crystal & system & method & remark & longitudinal wave velocity along the c axis at constant electric displacement [km s⁻¹] \\
\hline
wurtzite GaN with Li on 8.33% of the cation sites and Ti on 16.7% of the cation sites & stress-free, one quasi-random Ga36Ti8Li4N48 cell & HSE & not checked against measurements & 7.58 \\
wurtzite-type Al0.67Sc0.33N with calcium substituted on 8.33% and titanium on 8.33% of the cation sites & stress-free, one quasi-random Al24Sc16Ti4Ca4N48 cell & r²SCAN+rVV10 & - & 8.08 \\
wurtzite GaN with Sr on 4.17% of the cation sites and Ge on 4.17% of the cation sites & stress-free, one quasi-random Ga44Sr2Ge2N48 cell & r²SCAN+rVV10 & not checked against measurements & 7.85 \\
wurtzite AlN with Mg on 25% of the cation sites and Zr on 25% of the cation sites, with the dopants confined to every second basal plane & stress-free, Al24Mg12Zr12N48 cell & HSE & - & 7.74 \\